First-principles data

compound & space group & system & method & remark & result \\
\hline
Ga1 In1 O4 Zn1 & P2/m, #10 & (V$_{O}$–V$_{Zn}$) defect complex, Ga and Zn ordered in rows, charge +1, spin 1/2, on the O site with 2 Ga and 2 Zn at a mean 1.99 Å, about C1 symmetry, nucleus: In with 6 O at 2.13 to 2.21 Å, 2.21 Å from the atom with the most spin & r²SCAN on HSE06 geometries & - & ¹¹⁵In nuclear quadrupole coupling constant 144 MHz; net unpaired spin inside the atomic Voronoi polyhedron -0.006 electrons \\
cubic In$_2$O$_3$ & - & (N$_{O}$–F$_{i}$) defect complex, charge -1, spin 1/2, about C1 symmetry, nucleus: In with 1 N at 2.13 Å and 5 O at 2.18 to 2.23 Å, 2.13 Å from the atom with the most spin & HSE06 & a lower, rearranged state exists & ¹¹⁵In nuclear quadrupole coupling constant -206 MHz; η$_Q$ 0.62; net unpaired spin inside the atomic Voronoi polyhedron -0.007 electrons; integrated s spin density inside the atomic PAW sphere -0.008 electrons; p-projected spin magnetization within the atom's PAW sphere -0.006 electrons; d-orbital spin population in the atom's PAW sphere 0.002 electrons \\